First-principles data

Within harmonic transition-state theory on optB88-vdW//rev-vdW-DF2, hydrogen transfer from adsorbed SiHOCH$_{3}$ to the Si-terminated HfSi(210) surface (b < c < a setting) to form adsorbed SiOCH$_{3}$ (remark: the same calculation in rev-vdW-DF2 missed its lab check on barriers) is found to have a decadic logarithm of the forward rate coefficient in s⁻¹ at 200 °C of 8.4, a decadic logarithm of the forward rate coefficient in s⁻¹ at 300 °C of 9.3, a decadic logarithm of the forward rate coefficient in s⁻¹ at 400 °C of 9.9 and a log10 of the site-normalized backward rate constant in s⁻¹ at unit coverages, 300 °C of 11.4. ZrCl4 adsorbed on pristine W(110) (simulation cell cross-section 1.13 nm²) was studied in transition-state theory on r²SCAN+rVV10 (remark: the adsorbed molecule has a nearly broken bond), where its E$_{a}$(molecular desorption, 250 °C) in the Arrhenius rate law equals 3.34 eV, its log10 of the frequency factor for molecular desorption in s⁻¹ at 250 °C equals 17.7, its log10(k$_{des}$/s⁻¹) for molecular desorption at 150 °C equals -22.1, its log10(k$_{des}$/s⁻¹) for molecular desorption at 250 °C equals -14.5, its log10(k$_{des}$/s⁻¹) for molecular desorption at 350 °C equals -9.3 and its log10(k$_{des}$/s⁻¹) for molecular desorption at 450 °C equals -5.6. A Ca–vacancy defect pair (Ca$_\text{Ga}$–V$_\text{N}$) in gallium(III) nitride (net spin moment: 1 μB for charge +1, 0 μB for charge 0) was studied in DD-r²SCAN + one-dimensional multiphonon theory with HSE06 coupling (remark: from an extrapolated curve; such values missed their lab check badly, and real capture can be far faster), where its direct non-radiative multiphonon capture cross-section for holes at 300 K, defect initially in charge state 0 equals 4.1e-15 cm². an isolated pair of neutral V and Ir atoms (lowest electronic state found, head-on collision, by centre-of-mass energy) was studied in scalar-relativistic r²SCAN (remark: not checked against measurements; r2SCAN's free V atom has a configuration that isn't the lowest in CCSD(T); lacks spin-orbit coupling, which matters here), where its closest-approach distance at 1 eV equals 1.568 Å, its closest-approach distance at 3 eV equals 1.523 Å, its closest-approach distance at 10 eV equals 1.417 Å, its closest-approach distance at 30 eV equals 1.266 Å and its closest-approach distance at 100 eV equals 1.053 Å. Within r²SCAN+rVV10 on rescaled PBEsol geometries, silver as a solute on the (111) face of copper [Fm$\bar{3}$m] (unreconstructed vicinal (557) surface, A-type steps, terrace width 12.4 Å, one Ag per 7.6 Å of step length, relative to Ag substituting for a surface Cu atom at the terrace center) (remark: not checked against measurements) is found to have an E$_{site}$ (solute replacing Cu at the step edge) of -0.19 eV, a site energy for substitution of a top-layer Cu atom at the foot of the step of 0.06 eV, an energy of the adatom site at the step, with the extra Cu atom at its bulk chemical potential of -0.09 eV and an energy of the terrace adatom site, with the extra Cu atom at its bulk chemical potential of 0.43 eV. Within DFT-LDA, polar orthorhombic (Pca21) Hf0.5Zr0.5O2 with Ce on 6.25% of the cation sites ((111) film at 0% biaxial strain, one quasi-random Hf15Zr15Ce2O64 cell, single domain, axis 1 the long one and 3 along the polarization as counted from fluorite) (remark: not checked against measurements) is found to have an e$_{33}$ of -1.65 C/m2, an e$_{31}$ of -1.16 C/m2, an e$_{32}$ of -1.50 C/m2, an e$_{15}$ of -0.11 C/m2 and an e$_{24}$ of 0.76 C/m2. A C–Zr defect pair (C$_\text{O}$–Zr$_\text{Al}$) in alpha-aluminium oxide [R$\bar{3}$c] (charge -1, C1 symmetry, local vibrational mode: the highest of 2) was studied in RPBE at r²SCAN's lattice (remark: its lab check passed, but had no case like this), where its harmonic vibrational frequency equals 1038 cm-1. an isolated pair of neutral Y and Au atoms (lowest electronic state found, relative to the separate atoms) was studied in scalar-relativistic ωB97M-V (remark: not checked against measurements), where its interaction energy ΔE$_{int}$ at 0.8 Å equals 673.1 eV, its interaction energy ΔE$_{int}$ at 0.9 Å equals 407.7 eV, its interaction energy ΔE$_{int}$ at 1 Å equals 250.9 eV, its interaction energy ΔE$_{int}$ at 1.1 Å equals 157.2 eV, its interaction energy ΔE$_{int}$ at 1.2 Å equals 99.88 eV and its interaction energy ΔE$_{int}$ at 1.3 Å equals 63.99 eV.